initially bare TiN(100), then modified (added O: 8.4 per nm²), recoil ejection of Ti from the surface, kick along the outward normal to the Ti atom, which has 1 Ti-N and 4 Ti-O bonds to the surface and lies 0.25 Å below the highest atom, 0.71 nm² cell at 0 K, one trajectory after a recoil of 19.31 eV
functional: r2SCAN molecular dynamics
outward normal displacement of Ti at t = 6.19 fs: 0.54 Å
outward normal displacement of Ti at t = 12.76 fs: 1.08 Å
outward normal displacement of Ti at t = 18.77 fs: 1.52 Å
outward normal displacement of Ti at t = 27.25 fs: 2.05 Å
outward normal displacement of Ti at t = 37.78 fs: 2.58 Å
outward normal displacement of Ti at t = 48.25 fs: 3.02 Å